DFT results

Crystal & Space group & Theory & net spin magnetic moment including spin–orbit interaction [μB per formula unit] \\
\hline
tetragonal Ni4 Ta1 & No. 87 & r²SCAN & 0.00 \\
Y4GaSbN & Cmcm & r²SCAN & 0.52 \\
orthorhombic Ca1 Ni10 Ta1 & No. 47 & r²SCAN & 3.48 \\
monoclinic Al2 Bi5 O12 & No. 12 & r²SCAN & 0.99 \\
Li5Ni3Sn2O10 & P-1 & r2SCAN+U & 5.00 \\
orthorhombic Ag4 Cl7 Fr1 & No. 71 & r2SCAN+rVV10 & 0.87 \\
orthorhombic Bi1 Ge1 La3 & No. 63 & r2SCAN+rVV10 & 0.98 \\
tetragonal Al1 Ni14 Sb1 & No. 123 & r²SCAN & 7.29 \\
tetragonal Cr3 Ni12 W1 & No. 123 & r²SCAN & 8.44 \\
Sr5AuP & P21/m & r²SCAN & 0.36 \\
monoclinic Ag3 Cl6 I2 Th1 & No. 12 & r2SCAN+rVV10 & 0.00 \\
La3Sn & Pm-3m & r²SCAN & 0.43 \\
Ta2Ru3In & P4/mmm & r²SCAN & 0.36 \\
orthorhombic Ni1 Pt1 Zn1 & No. 38 & r²SCAN & 0.26 \\
hexagonal C2 Cu1 Sb1 Sc4 & No. 187 & r²SCAN & 0.87 \\
cubic Ca3 Ir3 Si8 & No. 216 & r²SCAN & 0.45 \\